Simulation summary

When Nb on Mo's site at the 1/2⟨111⟩ edge dislocation in Mo (Im-3m) (Burgers vector 1/2⟨111⟩, line along ⟨112⟩, glide plane (110), one defect per 7.7 Å of line) is calculated with DFT (PBEsol), the shortest interatomic distance to Nb at the core is 2.69 angstrom, the Löwdin charge on Nb at the dislocation core is 0.10 e, the distance r from the core center, most stable site is 1.7 angstrom and the excess Voronoi volume of the lowest-energy site, evaluated in the undecorated dislocation core is 15.5 %. When Nb substituting for Al at the (111) superlattice intrinsic stacking fault (SISF) in ScAl₃ (No. 221) (1/3[1̄1̄2] translation across the fault plane) is calculated with r2SCAN meta-GGA, the shortest interatomic distance from Nb at the site adjacent to the fault plane (closest site) is 2.793 angstrom, the Bader charge on Nb in the bulk-like region far from the fault is -0.39 e, the dNN(Nb) far from the fault is 2.826 angstrom and the defect relaxation volume away from the fault, in the bulk-like region is 7.2 Å3.